DFT results

Q: What does r²SCAN molecular dynamics give for the recoil ejection of O from the surface of rearranged form of fluorinated β-Ga2O3(010), with terminal F and bridging F (T = 0 K, cell area A = 1.37 nm², E_recoil = 11.9 eV, outward and ⊥ surface, O bound to 4 substrate Ga atoms, height −3.01 Å relative to the topmost atom, single trajectory)?
A: The rise of the O (at 62.15 fs) is 3.59 Å, the rise of the O (at 74.59 fs) is 4.03 Å and the rise of the O (at 89.99 fs) is 4.55 Å.

Task: estimate the r²SCAN molecular dynamics result for the recoil ejection of O from the surface of fluorinated anatase TiO2(101), with 5.2 terminal F and 5.2 bridging F per nm² (kick along the outward normal to the O atom, which has 3 O-Ti bonds to the surface and lies 1.99 Å below the highest atom, 1.16 nm² cell at 0 K, one trajectory after a recoil of 11.64 eV).
Answer: rise of the O (at 4.6 fs) 0.54 Å, rise of the O (at 9.59 fs) 1.07 Å, rise of the O (at 14.62 fs) 1.51 Å, rise of the O (at 22.68 fs) 2.04 Å, rise of the O (at 32.88 fs) 2.57 Å and rise of the O (at 43.87 fs) 3.00 Å